First-principles data

HSE06 gives substitutional platinum on the zinc site in wurtzite zinc oxide (P6$_3$mc) (charge +1, spin 1/2, about Cs symmetry, nucleus: Zn with 4 O at 1.95 to 2.03 Å, 3.07 Å from the atom with the most spin) a zinc-67 nuclear quadrupole coupling constant (NQCC) of 18.9 MHz, an asymmetry parameter of the electric-field-gradient (EFG) tensor of 0.23, a spin density integrated over the atom's Voronoi cell of 0.000 electrons, a s-projected spin magnetization within the atom's PAW sphere of -0.001 electrons, a PAW-sphere p spin population of the atom of -0.001 electrons and an atomic d spin population ρ$_d$ (PAW sphere) of 0.001 electrons.